Simulation summary

r2SCAN-L predicts that Ga2Al2BN5 [R3m] has an average volume per atom of 10.0 Å^3/atom.

GGA-PBEsol gives YScB4 [P6/mmm] an electronic DOS in a window of about ±0.2 eV centered on the Fermi energy of 0.318 states/eV per atom, a modulus of rigidity (Hill average) of 180.6 GPa, an aggregate Young's modulus Y (VRH) of 408.7 GPa, an elastic constant C11 of 441.3 GPa, an elastic constant C12 of 40.97 GPa and an elastic constant C13 of 84.44 GPa.

r²SCAN predicts that ZrNiAs [P63/mmc] has a formation enthalpy of -0.97 eV/atom.

HSE gives Ta2VCo2Ni [C2/m] (remark: without LO-TO splitting) a top zone-centre optical mode of 361 cm^-1.

GGA-PBEsol predicts that Ti3Cu2Al3 [P3m1] has a bulk elastic modulus of 110 GPa.

r²SCAN gives Sn5Pb4Si [R3m] a ρ of 6.662 g/cm^3, a mean NN distance of 2.829 Å, a unit-cell parameter a of 4.632 Å, a c-axis lattice parameter of 58.37 Å and a mean bond length between the Pb site and its 4 nearest neighbours of 2.950 Å.

r²SCAN predicts that Tl2SnPbBr6 [R3] has a ρ of 5.286 g/cm^3, a mean NN distance of 3.008 Å, a unit-cell parameter a of 8.167 Å, a c-axis lattice parameter of 19.81 Å and a mean bond length between the Sn site and its 6 nearest neighbours of 2.976 Å.

GGA-PBEsol predicts that trigonal BaSi2 (-1.5% equibiaxial strain in (0001)) has a bulk resistivity at room temperature of 25.7 μΩ·cm.